formula  system  functional  remark  result
hydroxylated monoclinic HfO2(-111), with 2.3 terminal OH and 2.3 bridging OH per nm²  ordered monolayer of the silanetriol C8H20O3Si (O-H* + R-Si(OH)3 → O-Si(OH)2R* + H2O, R = octyl), 4.58 molecules per nm², 2 per cell  rev-vdW-DF2  the silanes aren't cross-linked  gauche defect count of the molecular tails 0 per cell; mean number of adsorbate–substrate bonds 2 per molecule; mean molecule–substrate silicon–oxygen bond distance 1.65 Å; mean molecule–substrate oxygen–hafnium bond distance 2.30 Å
(110) face of bare molybdenum  ordered monolayer of the sulfonic acid C10H5F17O3S (R-SO3H → RSO3* + ½ H2, R = 1H,1H,2H,2H-perfluorodecyl), 2.86 molecules per nm², 1 per cell  rev-vdW-DF2  -  gauche defect count of the molecular tails 0 per cell; mean number of adsorbate–substrate bonds 3 per molecule; mean molecule–substrate oxygen–molybdenum bond distance 2.26 Å
pristine (100) face of TiN  ordered monolayer of the amine C4H11N (R-NH2 → RNH2*, R = butyl), 4.48 molecules per nm², 2 per cell  rev-vdW-DF2  -  gauche defect count of the molecular tails 0 per cell; mean number of adsorbate–substrate bonds 1 per molecule; mean molecule–substrate nitrogen–titanium bond distance 2.33 Å
hydroxylated wurtzite ZnO(0001), with 5.6 bridging OH per nm²  ordered monolayer of the aminosilane C8H21NSi (O-H* + R-SiMe2(NMe2) → O-SiMe2R* + HNMe2, R = butyl), 2.77 molecules per nm², 1 per cell  rev-vdW-DF2  the polar slab has an unscreened field  gauche defect count of the molecular tails 0 per cell; mean number of adsorbate–substrate bonds 1 per molecule; distance from the adsorbed molecule's Si to the surface O it is bonded to 1.65 Å
bare Al(111)  ordered monolayer of the sulfonic acid C10H5F17O3S (R-SO3H → RSO3* + ½ H2, R = 1H,1H,2H,2H-perfluorodecyl), 2.42 molecules per nm², 1 per cell  rev-vdW-DF2  -  gauche defect count of the molecular tails 0 per cell; mean number of adsorbate–substrate bonds 2 per molecule; mean molecule–substrate oxygen–aluminum bond distance 1.96 Å
uncovered (110) surface of TiO2 with the rutile structure  ordered monolayer of the sulfonic acid C12H26O3S (R-SO3H → RSO3* + H*, R = dodecyl, H* on a surface anion), 3.49 molecules per nm², 2 per cell  rev-vdW-DF2  sensitive to the slab's thickness  gauche defect count of the molecular tails 0 per cell; mean number of adsorbate–substrate bonds 1.5 per molecule; mean molecule–substrate oxygen–titanium bond distance 2.07 Å
bare Co(0001)  ordered monolayer of the alcohol C10H5F17O (R-OH → RO* + ½ H2, R = 1H,1H,2H,2H-perfluorodecyl), 2.72 molecules per nm², 1 per cell  rev-vdW-DF2  -  gauche defect count of the molecular tails 0 per cell; mean number of adsorbate–substrate bonds 3 per molecule; mean molecule–substrate oxygen–cobalt bond distance 1.99 Å
pristine (110) face of RuAl  ordered monolayer of the carboxylic acid C12H25NO2 (R-COOH → RCOO* + ½ H2, R = 11-aminoundecyl), 3.19 molecules per nm², 2 per cell  rev-vdW-DF2  r2SCAN+rVV10's magnetism here may be an artefact  gauche defect count of the molecular tails 0 per cell; mean number of adsorbate–substrate bonds 2 per molecule; distance from the adsorbed molecule's O to the surface Al it is bonded to 1.88 Å; mean molecule–substrate oxygen–ruthenium bond distance 2.14 Å
pristine (110) face of RuO2  ordered monolayer of the alcohol C12H26O (R-OH → RO* + H*, R = dodecyl, H* on a surface anion), 2.55 molecules per nm², 1 per cell  rev-vdW-DF2  r2SCAN+rVV10's magnetism here may be an artefact; without spin, though the layer may be magnetic  gauche defect count of the molecular tails 0 per cell; mean number of adsorbate–substrate bonds 1 per molecule; distance from the adsorbed molecule's O to the surface Ru it is bonded to 1.97 Å
bare CoSi2(111), ending in a Si-Co-Si trilayer  ordered monolayer of the carboxylic acid C19H38O2 (R-COOH → RCOO* + ½ H2, R = octadecyl), 3.28 molecules per nm², 2 per cell  rev-vdW-DF2  -  gauche defect count of the molecular tails 0 per cell; mean number of adsorbate–substrate bonds 2 per molecule; mean molecule–substrate oxygen–silicon bond distance 1.83 Å; distance from the adsorbed molecule's O to the surface Co it is bonded to 2.02 Å
bare GaN(10-10)  ordered monolayer of the thiol C12H23F3S (R-SH → RS* + H*, R = 12,12,12-trifluorododecyl, H* on a surface anion), 2.43 molecules per nm², 2 per cell  rev-vdW-DF2  -  gauche defect count of the molecular tails 0 per cell; mean number of adsorbate–substrate bonds 1.5 per molecule; mean molecule–substrate sulfur–gallium bond distance 2.42 Å
(111) face of bare silver  ordered monolayer of the amine C8H19N (R-NH2 → RNH2*, R = octyl), 5.56 molecules per nm², 2 per cell  rev-vdW-DF2  not every molecule is bonded to the surface  gauche defect count of the molecular tails 0 per cell; mean number of adsorbate–substrate bonds 0.5 per molecule; distance from the adsorbed molecule's N to the surface Ag it is bonded to 2.41 Å
bare NiAl(110)  ordered monolayer of the amine C4H11N (R-NH2 → RNH2*, R = butyl), 4.33 molecules per nm², 1 per cell  rev-vdW-DF2  -  gauche defect count of the molecular tails 0 per cell; mean number of adsorbate–substrate bonds 1 per molecule; distance from the adsorbed molecule's N to the surface Al it is bonded to 2.13 Å
bare Ta(110)  ordered monolayer of the alkyne C14H26 (R-C≡CH → RCC* + ½ H2, R = dodecyl), 3.72 molecules per nm², 2 per cell  rev-vdW-DF2  -  gauche defect count of the molecular tails 0 per cell; mean number of adsorbate–substrate bonds 6 per molecule; mean molecule–substrate carbon–tantalum bond distance 2.23 Å
bare tetragonal SrTiO3(001), TiO2-ended  ordered monolayer of the sulfonic acid C12H26O3S (R-SO3H → RSO3* + H*, R = dodecyl, H* on a surface anion), 4.95 molecules per nm², 3 per cell  rev-vdW-DF2  -  gauche defect count of the molecular tails 0 per cell; mean number of adsorbate–substrate bonds 1.33 per molecule; mean molecule–substrate oxygen–titanium bond distance 2.00 Å
pristine (100) face of MgO  ordered monolayer of the amine C18H39N (R-NH2 → RNH2*, R = octadecyl), 3.79 molecules per nm², 1 per cell  rev-vdW-DF2  -  gauche defect count of the molecular tails 0 per cell; mean number of adsorbate–substrate bonds 1 per molecule; distance from the adsorbed molecule's N to the surface Mg it is bonded to 2.28 Å
hydroxylated monoclinic ZrO2(-111) surface carrying 4.5 bridging OH per nm²  ordered monolayer of the aminosilane C8H21NSi (O-H* + R-SiMe2(NMe2) → O-SiMe2R* + HNMe2, R = butyl), 2.25 molecules per nm², 1 per cell  rev-vdW-DF2  includes a rearrangement of the surface  gauche defect count of the molecular tails 0 per cell; mean number of adsorbate–substrate bonds 1 per molecule; distance from the adsorbed molecule's Si to the surface O it is bonded to 1.66 Å